Calculated properties

amorphous InGaZnO4 of low density (4.75 g/cm³), In atom (neighbours O at 2.08, 2.11, 2.27 and 2.39 Å; nearest metal Ga at 3.07 Å; 2.01 Å from the defect) with the most spin in its sphere at an O vacancy (charge +1; the missing O was bonded to 3 In and 1 Ga; nearest metals In at 2.0 Å, In at 2.3 Å, In at 2.5 Å, Ga at 2.7 Å and Zn at 3.5 Å) by HSE06 on r2SCAN geometries (remark: not checked against measurements; a learned potential made the glass; this method's Ga and In couplings were 30 to 70% too small in two measured radicals; the isotropic part lacks core polarization; this form is never the stable one in HSE06) => a_iso(¹¹⁵In) 3934 MHz, ¹¹⁵In hyperfine coupling tensor principal component (smallest in magnitude) 3855 MHz, principal hyperfine parameter Aii of ¹¹⁵In (second largest in magnitude) 3856 MHz, A_max(¹¹⁵In) (hyperfine principal value of largest magnitude) 4090 MHz